Simulation summary

Within PBEsol on HSE06 geometries, the (Ti_Hf–P_Si) defect complex in hafnon (hafnium(IV) silicate) (charge -3, spin 1, about C1 symmetry, nucleus: Ti with 7 O at 2.10 to 2.44 Å, part of the defect and with the most spin) is found to have a spin-up minus spin-down electron count in the atom's Voronoi cell of 1.581 electrons. Within HSE06 on r²SCAN geometries, a Zn atom (bonded to 4 O; 3.68 Å from the defect) at an O vacancy (charge +2; the missing O was bonded to 1 In, 1 Ga and 2 Zn; nearest metals Zn at 1.9 Å, Zn at 2.2 Å, Ga at 2.4 Å, In at 2.6 Å and Zn at 3.1 Å) in a-InGaZnO (In:Ga:Zn = 5:1:6) (remark: such values missed their lab check; a learned potential made the glass) is found to have a ⁶⁷Zn quadrupole coupling constant (C_Q) of 29.1 MHz. The reaction O-H* + ZrCl4 → O-ZrCl3* + HCl (first ligand exchange) on hydroxylated C-type (bixbyite) In2O3(111) with 3.4 bridging OH per nm² (simulation box cross-sectional area: 1.78 nm2) was studied in rev-vdW-DF2//r²SCAN+rVV10 (remark: not checked against measurements), where its reaction energy from separated reactants to separated products equals -0.41 eV and its ΔE_rxn (separated reactants → separated products, best site found) equals -0.98 eV. Within r²SCAN on r²SCAN+rVV10 geometries, a surface As atom (bonded to 2 Ga and In, and to F of the adsorbate; 0.7 Å below the adsorbate-free surface's top heavy atom) beside reacted SF6 (split into F3S (with no bond to the surface), F (on In), F (on As) and F (on Ga)) on bare In0.5Ga0.5As(110) (coverage 0.69 per nm²) (remark: the alloy is an ordered stand-in; other products may be lower) is found to have a net Bader charge of the arsenic atom in the ground state of 0.06 e and a Bader charge of As with the core hole (hole charge included) of 0.04 e. gaseous TaH2Cl (name: chlorodihydridotantalum) was studied in binary-encounter-Bethe (BEB) theory on Hartree-Fock orbitals with an ωB97M-V threshold (remark: not checked against measurements), where its total electron-impact ionization cross section Q_ion(10 eV) equals 0.217 Å², its total electron-impact ionization cross section Q_ion(12 eV) equals 0.578 Å² and its total electron-impact ionization cross section Q_ion(15 eV) equals 1.88 Å². A surface Al atom (bonded to 5 O, and to Cl of the adsorbate; 0.3 Å below the adsorbate-free surface's top heavy atom) beside intact adsorbed HfCl4 on bare α-Al2O3 (1-102) substrate (surface concentration Γ = 0.82 nm⁻²) was studied in HSE06 ΔSCF on r²SCAN+rVV10 geometries (remark: its lab check passed, but had no case like this; its calibration, in a metal, may not carry over), where its Al 2p3/2 core ionization energy (relative to the vacuum level of the surface with no adsorbate, calibrated using one experimental peak) equals 79.53 eV. held-flat layered hexagonal Al0.67Sc0.33N with As on the anion site at 4.17% occupancy (0 GPa, Al32Sc16N46As2 quasirandom supercell, single configuration) was studied in r²SCAN+rVV10, where its average effective coordination number of Al equals 4.4, its mean bond distance of Al to its bonded neighbours equals 1.977 Å, its average effective coordination number of Sc equals 4.7, its mean bond distance of Sc to its bonded neighbours equals 2.137 Å, its average effective coordination number of N equals 4.5 and its mean bond distance of N to its bonded neighbours equals 2.016 Å. Within rev-vdW-DF2, the band of the rock of CH3 bonded to Pt (the lower in wavenumber of 2 such; one mode per cell) at the reacting site after the step Pt(MeCp)Me3 → Pt(MeCp)Me2* + Me* on clean Mo(110) (computational cell 1.1 nm² in area) (remark: not checked against measurements; other bonds also changed, which the equation doesn't show; the product may have lower forms) is found to have an absolute IR intensity A per cell (E-field perpendicular to the surface) of 0.5 km/mol. CH3OH adsorbed on Ir(111) precovered with 1.9 (Cp) per nm² (1.61 nm² cell) was studied in RPBE//rev-vdW-DF2 (remark: the same calculation in rev-vdW-DF2 missed its lab check on clean surfaces; the layer has a lower arrangement that the search missed), where its adsorption energy E_ads (negative = bound) equals -0.02 eV. Within r²SCAN, the (H_i–Mg_B) defect complex in cubic BN (boron nitride) (space group F-43m) (in the q = 0 charge state) is found to have a q_Bader(N) for one atom 0.4 Å from the defect center of -2.07 e, an average net Bader charge of 3 boron atoms at a distance of 1.7 Å from the defect centre of 2.19 e, an average net Bader charge of 6 nitrogen atoms at a distance of 2.7 Å from the defect centre of -2.21 e, a q_Bader(B) for one atom 3.0 Å from the defect center of 2.20 e and an average net Bader charge of 3 boron atoms at a distance of 3.1 Å from the defect centre of 2.18 e. The Cl_i defect in cubic Ni3Si (trinickel silicide) (space group Pm-3m) (in equilibrium with HCl and H2 at 1 bar each, compound phases excluded) was studied in r²SCAN (remark: not checked against measurements; the small cell strains the interstitial, raising its energy), where its log10 of the chlorine solubility (atoms per host atom) at 100 °C equals -106.6, its log10 of the chlorine solubility (atoms per host atom) at 400 °C equals -61.0 and its log10 of the chlorine solubility (atoms per host atom) at 800 °C equals -39.7. a shorted capacitor of wurtzite Al0.86Sc0.14N (0001) between MoSi2(110) electrodes (8 cation planes thick, ordered alloy with zigzag chains of the rarer cation, tetragonal MoSi2 strained to fit the film, abrupt single-domain model) was studied in PBEsol on r²SCAN+rVV10 geometries (remark: the same calculation in r2SCAN+rVV10 missed its lab check; the electrode is strained by up to 7.5%; an electrode reconstructed; includes any change in the interface's bonding), where its ferroelectric modulation of the electron barrier height (polarisation away from minus towards the electrode) equals -0.24 eV. Within rev-vdW-DF2, SiH2Br* → SiH2* + Br* on the Si-terminated Mo5Si3(110) surface is found to have a Si-Br separation at the saddle point for the dissociating bond of 2.73 Å, a magnitude of the imaginary frequency at the transition state in the rigid-slab approximation of 90 cm^-1, a net atomic Bader charges summed over the adsorbate in the transition state of -0.45 e and a zero-point vibrational energy correction to the forward reaction barrier of -0.03 eV. Within r²SCAN, interstitial H near the Ge(001)/Al2O3 interface (5.8 Å into the amorphous Al2O3 from interface 2, the lower (001) face of Ge against Al2O3, bonded to 1 O at charge +1, bonded to 2 Al at charge -1) (remark: one site in one model; one charge is only metastable; includes a wider rearrangement of the stack; its depth differs with its charge; the same calculation in HSE06 missed its lab check) is found to have a thermodynamic transition level ε(+1/-1) relative to the Ge valence band maximum of 1.45 eV. Within PBEsol ΔSCF on r²SCAN+rVV10 geometries, a surface Si atom (bonded to Si and 2 Ge, and to Cl of the adsorbate; 0.6 Å below the adsorbate-free surface's top heavy atom) beside intact adsorbed AlCl3 on (100)-oriented Si0.5Ge0.5 with a bare surface (tilted dimers, p(2×2) superstructure) (surface concentration Γ = 0.82 nm⁻²) (remark: its lab check passed, but had no case like this; one random arrangement of the alloy) is found to have a Si 2p3/2 core ionization energy (relative to the vacuum level of the surface with no adsorbate, calibrated using one experimental peak) of 104.93 eV and a binding energy offset of the silicon 2p3/2 photoemission peak from the substrate's own peak of 0.63 eV. A Zn atom (bonded to 4 O; 3.54 Å from the defect) at interstitial H (charge -1; as H on metal; nearest metals Zn at 1.6 Å, Zn at 1.7 Å, Zn at 2.9 Å, Zn at 3.2 Å and Zn at 3.2 Å) in amorphous In-Zn oxide (In:Zn = 1:5) was studied in HSE06 on r²SCAN geometries (remark: such values missed their lab check; a learned potential made the glass; usually not the lowest form at this charge; includes a lasting rearrangement of the glass; the sign means little, as η is near 1), where its ⁶⁷Zn quadrupole coupling constant (C_Q) equals -12.2 MHz. the reaction Mo((CH3)3CN)2(N(CH3)2)2(g) + 2 SiH4(g) → MoSi2(s) + (CH3)3CNH2(g) + CH3C(CH2)CH3(g) + 2 CH3NCH2(g) + 9/2 H2(g) + 1/2 N2(g) was studied in rev-vdW-DF2 (remark: this method missed its lab check, putting depositions too far uphill), where its electronic reaction energy ΔEr equals 0.62 eV, its ΔG_rxn (200 °C, each gas at 1 bar) equals -3.64 eV, its ΔG_rxn (300 °C, each gas at 1 bar) equals -4.43 eV and its ΔG_rxn (400 °C, each gas at 1 bar) equals -5.23 eV. gaseous VCl3(NEt2) (name: trichloro(diethylamido)vanadium) was studied in r²SCAN-D4//ωB97X-D3(BJ) (remark: not checked against measurements), where its ionization energy without geometry relaxation equals 7.86 eV, its electron affinity at the fixed neutral geometry equals 1.92 eV, its adiabatic electron affinity equals 2.45 eV and its first VDE of the corresponding monoanion equals 2.74 eV. RhCl3 + Cl2 → RhCl5 (gas phase, oxidative addition) was studied in PBE0-D3(BJ)//ωB97X-D3(BJ) (remark: the same calculation in ωB97M-V missed its lab check on transition metals' reaction enthalpies; a ground state's spin is unsure; the path may end in a higher isomer of the product), where its ΔrH(298 K) equals -46.9 kJ mol⁻¹. Within r²SCAN+rVV10, the band of the bend of SiH bonded to three Si (8 modes per cell) at the reacting site after the step Si-H* + SiMe3(NMe2) → Si-SiMe3* + HNMe2 on fully H-covered Si(111) surface (one terminal H per first-layer Si) (computational cell 1.2 nm² in area) (remark: the product may have lower forms) is found to have a lower end of the band's harmonic frequency range of 619 cm^-1 and a maximum harmonic wavenumber among the band's modes of 661 cm^-1. The Mn_W defect in monoclinic WO3 (tungstia) (space group P21/c) was studied in DD-RSH-CAM (remark: less sure for a partly filled d or f shell; an unsure finite-size correction; a less sure level; this method missed its lab check), where its charge-state transition level (4-/5-) referenced to the VBM equals 3.55 eV and its charge-state transition level (4-/5-) under the CBM equals 0.31 eV. Within PBEsol ΔSCF on HSE06 geometries, a Si atom (bonded to 4 N at 1.70 to 1.75 Å; 2.8 Å from the defect's centre; 6.2 Å into the amorphous Si3N4 from the other interface) at interstitial Si (charge +2; 6.8 Å into the amorphous Si3N4 from the interface) in a stack of Si3N4 capped with SiO2 (remark: atoms' shifts narrowly missed their lab check; one small model of the interface; includes a wider rearrangement of the stack; a bond of the stack has broken; the frozen core made Si's shifts 12% too large in test molecules) is found to have a final-state term in ΔEB(Si 2p), taking the interior mean of the defect-free amorphous Si3N4 as zero of 0.01 eV. the reaction I2* → 2 I* on Ru/Si-terminated CsCl-type RuSi(110) was studied in RPBE//rev-vdW-DF2 (remark: no saddle, as the path falls straight to the products; a reactant or product has no intact minimum), where its E_max of the proposed path vs. gas-phase reactant equals -0.65 eV. Within r²SCAN with HSE06 band edges, interstitial F in zinc-blende ZnS (space group F-43m) (with the pure elements as reservoirs) (remark: a lower state may be missing; not checked against measurements) is found to have a formation energy for EF in the middle of the band gap of -1.91 eV and a thermodynamically stable charge state at EF = E_VBM + Eg/2 of -1 e. Within r²SCAN+rVV10, Hf0.5Zr0.5O2:(Mg,Ta) in the polar Pca2₁ phase, on 3.12% and 6.25% of cation sites respectively (no applied stress, one quasirandom Zr15Hf14Ta2MgO64 supercell, single-domain homogeneous reversal by way of the T phase (P4_2/nmc)) (remark: not checked against measurements) is found to have a ferroelectric switching barrier of 58.4 meV per formula unit, an energy of the switched state referenced to the as-built state, dopants staying on the same sites of -1.1 meV per formula unit and a spontaneous polarization Ps (half the switched charge along c) of 53.7 μC/cm2. The Se_O defect in m-hafnium(IV) oxide (charge -1, spin 1/2, on the O site with 3 Hf at a mean 2.08 Å, about C1 symmetry, nucleus: Hf with 7 O at 2.05 to 2.27 Å, 3.09 Å from the atom with the most spin) was studied in DD-PBE0 on HSE06 geometries, where its spin-up minus spin-down electron count in the atom's Voronoi cell equals 0.172 electrons. The Ca_Si defect in 4H-carborundum (4H polytype, charge +1, spin 3/2, on the quasi-cubic site of Si, about Cs symmetry, nucleus: C with 4 Si at 1.88 to 1.89 Å, 2.86 Å from the atom with the most spin, mean of 2 alike) was studied in HSE (remark: a state with opposed spins is lower; the ground state is unsure), where its smallest-magnitude principal component of the carbon-13 HFC tensor equals 2.72 MHz, its principal ¹³C hyperfine coupling constant of intermediate magnitude equals 2.87 MHz, its principal ¹³C hyperfine coupling constant of largest magnitude equals 8.90 MHz and its core-polarization contribution to the ¹³C isotropic hyperfine coupling constant equals -2.11 MHz. The Sr_Hf defect in ordered Hf0.5Zr0.5O2 (space group Pc) (total spin moment of 0 μB in the 0 charge state and 1 μB in the -1 charge state) was studied in r²SCAN (remark: one charge is never the lowest (negative U); the host also self-traps holes; such barriers missed their lab check, and real ones can be far lower), where its classical hole capture barrier at charge -1 from the configuration coordinate diagram equals 0.45 eV. Within r²SCAN+rVV10//rev-vdW-DF2, the reaction Ni(CH2CHCH2)2(g) + 11 AlH(CH3)2(g) → NiAl3(s) + 2 Al(CH2CHCH2)(CH3)2(g) + 6 Al(CH3)3(g) + 11/2 H2(g) (remark: this method missed its lab check, putting depositions too far uphill) is found to have an electronic reaction energy ΔEr of -8.07 eV, a ΔG_rxn (200 °C, each gas at 1 bar) of -7.53 eV, a ΔG_rxn (300 °C, each gas at 1 bar) of -7.48 eV and a ΔG_rxn (400 °C, each gas at 1 bar) of -7.43 eV. Within DD-r²SCAN + one-dimensional multiphonon theory with HSE06 coupling, Bi on Ti's site in anatase TiO2 (space group I41/amd) (net spin 1 μB at charge 0 and 0 μB at charge -1) (remark: one charge is never the lowest (negative U); other routes probably dominate; depends on where the coupling is taken; such values missed their lab check badly, and real capture can be far faster) is found to have an electron capture cross section by direct multiphonon emission at room temperature for the defect in charge state 0 of 2e-19 cm². Within r²SCAN+rVV10//rev-vdW-DF2, the reaction 13 Al(CH3CH(CH2)CH3)3(g) + 3 TiI4(g) → Ti3Al(s) + 12 Al(CH3CH(CH2)CH3)2I(g) + 15/2 CH3CH(CH3)CH3(g) + 15/2 CH3C(CH2)CH3(g) (remark: this method missed its lab check, putting depositions too far uphill) is found to have an electronic reaction energy ΔEr of -0.58 eV, a ΔG_rxn (200 °C, each gas at 1 bar) of -9.53 eV, a ΔG_rxn (300 °C, each gas at 1 bar) of -11.31 eV and a ΔG_rxn (400 °C, each gas at 1 bar) of -13.08 eV. Within r²SCAN, Cu substituting for Ni at the Σ7 (321)[-111] symmetric tilt grain boundary in CsCl-type NiAl (1.09 solute atoms per nm²) is found to have a minimum Cu-Al distance of 2.42 Å, a minimum Cu-Ni distance of 2.58 Å, a Q_Bader of solute Cu of -1.01 e and a normal expansion relative to the clean grain boundary of 0.04 Å.